compound	space group	case	method	remark	result
Pd(110)/phosphorene monolayer	-	-	r2SCAN+rVV10 with HSE06 band edges	the sheet didn't stay whole; this method failed a lab check: a barrier's change between two contacts, against spectra	ΦBn 0.594 eV; ΦBp 0.923 eV
Cr(110) on LaOBr(001) (matlockite structure)	-	-	r2SCAN+rVV10	this method failed a lab check: a work of adhesion's change between two substrates	interface separation energy 0.590 J m⁻²; adhesion energy Wad (capped at twice the metal's surface energy) 0.590 J m⁻²; contact angle (CA) 144 °
film of AlInP2(100) [P-4m2] [zincblende (110)] on Ba3Nb2O8(01-15) [R-3m]	-	-	r2SCAN+rVV10 with HSE06 band edges	-	valence band offset ΔEv (positive if lower in the substrate) 2.94 eV; conduction band offset ΔEc (positive if lower in the substrate) -1.06 eV
interface of Ga0.8125Al0.1875N with In0.0625Al0.25Ga0.6875N, strained to Ga0.8125Al0.1875N (10−10)	-	-	HSE06 + SOC	this method failed a lab check: barrier for holes	valence band offset ΔEv (positive if lower in the second layer) 0.0264 eV
Pd/CdSe(10-10) Schottky contact	-	-	DFT-r2SCAN	-	interfacial energy 0.496 J m⁻²
film of LiBr(110) [Fm-3m] on SnO2(100) [P4_2/mnm], coincidence cell 3	-	-	r2SCAN+rVV10 with HSE06 band edges	-	valence band offset ΔEv (positive if lower in the substrate) 1.72 eV; conduction band offset ΔEc (positive if lower in the substrate) 5.00 eV
Zr5Te4(110) [I4/m]/TiN(100) [Fm-3m] interface	-	-	r2SCAN+rVV10	-	work of separation per unit area 1.02 J m⁻²; shortest film–substrate distance 2.29 Å; contact potential difference (CPD) 0.777 eV
Fm-3m Pb(100) on R32 Ga7Te10(01-12)	-	-	r2SCAN+rVV10 with HSE06 band edges	this method failed a lab check: a barrier's change between two metals on one substrate	ΦBn 0.920 eV; ΦBp 0.568 eV
P3121 IrGe4(10-11) on Fm-3m ZrN(100)	-	-	r2SCAN+rVV10	-	work of separation per unit area 1.93 J m⁻²; shortest film–substrate distance 2.51 Å; contact potential difference (CPD) 2.53 eV
MgPSe3(0001) [R-3]/Cs2TeBr6(111) [Fm-3m] interface	-	-	r2SCAN+rVV10	-	work of separation per unit area 0.229 J m⁻²; shortest film–substrate distance 3.86 Å; interfacial dipole energy 0.0881 eV
2D heterostructure SnS2/Bi2Te3	-	-	r2SCAN+rVV10 with HSE06 band edges	-	conduction band offset ΔEc (positive if lower in the bottom layer) 0.221 eV
AlIn2N3	Cmc2_1, orthorhombic	-	DFT-r2SCAN	-	K0 162 GPa
Zr3Rh deposited on a-Al2O3	-	-	DFT-r2SCAN	a learned potential made the glass; this method failed a lab check: effective work function on HfO₂	gate electrode EWF 3.73 eV
Ni3B(010) [Pnma]/TaN(100) [Fm-3m] interface	-	-	r2SCAN+rVV10	-	work of separation per unit area 3.74 J m⁻²; shortest film–substrate distance 1.97 Å; contact potential difference (CPD) 1.74 eV
InP(110) [F-43m]/LaAlO3(110) [Pm-3m] interface	-	-	r2SCAN+rVV10	-	work of separation per unit area 0.682 J m⁻²; shortest film–substrate distance 1.69 Å; interfacial dipole energy 0.934 eV
Mg(0001) [P6_3/mmc]/KYS2(10-14) [R-3m] interface, coincidence cell 3	-	-	r2SCAN+rVV10	-	shortest film–substrate distance 2.59 Å; interfacial dipole energy 1.04 eV
Hf(0001)/Ta2C(01−12) (anti-CdI2 type) interface	-	-	r2SCAN+rVV10	-	interface separation energy 4.07 J m⁻²; adhesion energy Wad (capped at twice the metal's surface energy) 4.07 J m⁻²; contact angle (CA) 28.3 °; film–substrate separation 1.95 Å
Sn(100) [I4_1/amd]/WB2(0001) [P6_3/mmc] interface, coincidence cell 2	-	-	r2SCAN+rVV10	-	work of separation per unit area 3.26 J m⁻²; shortest film–substrate distance 2.79 Å; contact potential difference (CPD) -0.768 eV
CuGe2As3	Cc	(100) surface	r2SCAN+rVV10	-	surface energy σ 0.89 J m⁻²
Fm-3m Au(110) on Fm-3m Rb2SnCl6(110)	-	-	r2SCAN+rVV10	-	shortest film–substrate distance 2.63 Å; interfacial dipole energy 0.405 eV
Al2Nb5C3	R-3m, rhombohedral	(01-12)-oriented surface	DFT-r2SCAN	-	WF 3.99 eV
Al2InP3	Imm2, orthorhombic	-	r2SCAN+rVV10	-	K0 85 GPa
Mo0.5W0.5Te2 on ZrNCl	-	-	HSE06 with r2SCAN's spin-orbit shift	-	theoretical band gap Eg of the bottom layer 2.88 eV; theoretical band gap Eg of the top layer 1.29 eV
stack of two CuTe2I monolayers	-	-	r2SCAN+rVV10	this method failed a lab check: normal stiffness	normal interface stiffness (Knn) 50.2 GPa/nm